First-principles data

Formula; System; Theory; Remark; Result
near-interfacial H_i defect in the a-HfO2/single-layer WSe2 heterostructure; 0.4 Å into the monolayer WSe2 from interface 1, bonded to 1 O at charge +1, bonded to 1 Hf at charge -1; HSE06+D3(BJ); "one site in one model; one charge is only metastable; its depth differs with its charge; this method missed its lab check; includes rebonding"; "vertical level above valence band of monolayer WSe2 (charge 0 to +1) 0.15 eV; E_relax after vertical transition (0 → +1) 2.64 eV; total mass-weighted displacement, +1/0 15.6 amu^½ Å"
non-bridging O bonded to one Al near the a-Al2O3/1L WSe2 interface; 1.0 Å into the amorphous Al2O3 from interface 2; HSE06+D3(BJ); "one site in one model; one charge is only metastable; a nearby site is lower; a lower state of another sort isn't counted; the defect moves or rebonds away from this site; this method missed its lab check; includes rebonding"; "vertical level above valence band of monolayer WSe2 (charge 0 to -1) 1.24 eV; E_relax after vertical transition (0 → -1) 1.68 eV; total mass-weighted displacement, 0/-1 15.8 amu^½ Å"